According to r2SCAN, HgTeS₃ [P1̄, no. 2] has a magnetic moment per atom of 0.00 Bohr magnetons per atom. At the r²SCAN+rVV10 level, WTi₂O₇ [P1, no. 1] (ISPIN = 1) shows a density of 5.20 g/cm^3 and an atomization energy per atom of 6.72 eV atom⁻¹. According to r2SCAN, Ru35BeO2 [P3m1] has a density of 12.01 g/cm^3, an E_hull (compound itself excluded from the hull) of 31 meV/atom, an atomization energy per atom of 6.22 eV atom⁻¹ and a DOS(EF) of 0.75 per eV per atom. According to r2SCAN, MoMgBaO₅ [P1̄, no. 2] has a density of 4.29 g/cm^3, an E_hull (compound itself excluded from the hull) of 168 meV/atom and an atomization energy per atom of 5.59 eV atom⁻¹. According to PBEsol, the (100) surface plane of Rh₅NiMg₂Si₂ [P4/mbm, no. 127] has a surface energy γ of 1.89 J/m². According to r2SCAN, WTaFeMnSr₂Ba₂O₁₂ [Cc, no. 9] has an energy lowering from the most stable collinear to a non-collinear spin structure of 0.0 meV per magnetic atom, a stabilisation energy of non-collinear magnetic order at fixed crystal structure of 0.0 meV per magnetic atom, a noncoplanar energy gain ΔE vs. the lowest collinear or coplanar spin arrangement of 0.0 meV per magnetic atom, an energy gain of the lowest magnetic state found (collinear or noncollinear) over the trial's own order of 0.0 meV per magnetic atom, a net magnetic moment per magnetic atom with unconstrained spin directions of 0.00 Bohr magnetons and a magnetization allowing for noncollinear spins of 0.00 T. According to r²SCAN+rVV10, ZnMn3Te4 [P4/nmm] has a density of 5.41 g/cm^3, an E_hull (compound itself excluded from the hull) of 36 meV/atom and an atomization energy per atom of 3.28 eV atom⁻¹. According to PBEsol+DMFT at 600 K with a fixed double counting, Nb₃SiC [Cmcm, no. 63] has a DMFT magnetic-ion character of the band-edge states (lesser of the two edge values, 0 if there is no gap or a broad band defines it) of 0.00 %. According to r2SCAN, the (112) surface plane of NiTiP [Pnma, no. 62] (ISPIN = 1) has an E_vac − EF of 4.39 eV. According to r²SCAN+U, SrMnGa2O6 [P21/c] (remark: the magnetic order is undecided) has a magnetic moment per atom of 0.00 Bohr magnetons per atom. At the r2SCAN level, the (10-14) surface of LaNiO3 [R-3c] shows a surface energy γ of 1.29 J/m². At the r²SCAN+rVV10 level, Mo₄Zr₃Se₁₄ [P312, no. 149] shows a ΔEf of -1.09 eV atom⁻¹.